Calculated properties

formula  symmetry  system  theory  remark  result
orthorhombic Hf2CuSi4  No. 63  r2SCAN structure, axes c < a < b  HSE06  -  average Fermi velocity 6.97 ×10⁵ m/s
amorphous Al2O3 with 7.2 OH per nm²  -  Mo(CO)6 adsorbed on a full inhibitor layer of trichloro(propyl)silane (bound by Si(nPr)Cl3 + H* → SiC3H7Cl2* + HCl; 2.7 per nm²), less one molecule per cell,, 1.11 nm² cell, gas at 10 Pa  transition-state theory on r2SCAN+rVV10  not checked against measurements; one patch of a glass that a learned potential made; the slab has a lower form; with estimated vibrations  log10(equilibrium coverage) of the molecularly adsorbed species at 250 °C, as a fraction of sites and with reactions neglected -5.4
bare Ag(111)  -  ordered monolayer of the thiol C10H5F17S (R-SH → RS* + ½ H2, R = 1H,1H,2H,2H-perfluorodecyl), 2.78 molecules per nm², 1 per cell  rev-vdW-DF2  not checked against measurements; without the metal adatoms that real thiolates bind  grafting energy per molecule from the vapour onto the ungrafted surface (favourable when negative) -1.35 eV; ΔE_rxn per unit area (vs uncoated surface + gas, negative if exothermic) -3.8 eV/nm²
hexagonal BeO (beryllium monoxide)  No. 186  1/3[-12-10](10-10) slip, between atomic planes 1.55 Å apart  HSE06 on r2SCAN geometries  not checked against measurements  γ_us (normal and lateral relaxation) 2447 mJ/m²